First-principles data

## ordered MoS₁.₅Te₀.₅ (C2/m), free-standing 2D crystal, layer count 2
HSE12s results
EA: 4.74 eV

## Bi₂Sb₄SeTe₈ (Cm), free-standing 2D crystal, layer count 2
rVV10 results
remark: doubtful
EA: 4.63 eV

## ordered Mg₀.₄Cd₀.₆Te(100) slab (Imm2), film thickness 9.2 Å
DFT (r2SCAN) results
EA: 3.46 eV

## ordered In₀.₅Ga₀.₅As(100) slab (P-4m2), film thickness 10.4 Å
HISS results
EA: 3.93 eV

## Te₂As₂Se, free-standing 2D crystal
LAK results
EA: 3.92 eV

## CoPSe(010) slab (Pca2₁), film thickness 11.1 Å
TM results
EA: 4.63 eV

## K₃InBr₄(100) slab (I4/mmm), film thickness 6.5 Å
r2SCAN+D3(BJ)-ATM results
EA: 1.24 eV

## Mg2CdHgSe4 (P3m1), (11-20) surface, 10.7 Å film
DFT (r2SCAN) results
EA: 4.14 eV

## anti-CdCl2-type Cs₂O(11-20) slab, film thickness 10.3 Å
DFT (LDA) results
EA: 1.84 eV
observed: Cs2O (R-3m): electron affinity 0.6 eV (approximate)

## At₂Br (C2), free-standing 2D crystal, layer count 4
rev-vdW-DF2 results
EA: 5.22 eV

## GaAl₃N₃As(11-20) slab (P3m1), film thickness 8.2 Å
v2-sregTM results
EA: 3.88 eV

## NaSO₄(001) slab (P-1), film thickness 17.3 Å
hybrid DFT (HSE06) results
EA: 1.80 eV

## AcOH(110) slab (F-43m), film thickness 6.2 Å
DFT (r2SCAN) results
EA: 0.67 eV

## Hf₂CN₄(10-11) slab (P-3m1), film thickness 5.7 Å
vdW-DF-C09 results
EA: 2.95 eV

## CdZn2S2Se (R3m), (11-20) surface, 7.9 Å film
r2SCAN+D4 results
EA: 3.69 eV

## Ba₂SnTe₃(11-20) slab (P-3m1), film thickness 11.9 Å
HISS+SOC results
EA: 2.63 eV

## Ca₃HfZr₂N₆(100) slab (C2/m), film thickness 21.1 Å
vdW-DF3-opt2 results
EA: 3.16 eV

## Fr₂Se(110) slab (Fm-3m), film thickness 6.0 Å
HSEsol results
EA: 1.36 eV

## ordered Cd₀.₈Zn₀.₂Te(100) slab (I-4), film thickness 20.2 Å
r2SCAN+D4 results
EA: 4.21 eV

## Hg2Zn3Se4Te (Imm2), (010) surface, 4.2 Å film
DFT-PBEsol results
EA: 3.86 eV

## Sn₂NiF₆ (P-3), free-standing 2D crystal, 1L
LDA+U results
EA: 3.86 eV

## ordered Cd₀.₈Hg₀.₂Se(11-20) slab (R3m), film thickness 4.3 Å
hybrid DFT (HSE06) results
EA: 3.65 eV

## AlAsO₄(100) slab (Cmmm), film thickness 6.0 Å
vdW-DF3-opt1 results
EA: 8.08 eV

## CdO(0001) slab (P6₃/mmc), film thickness 9.5 Å
DFT (LDA) results
EA: 5.34 eV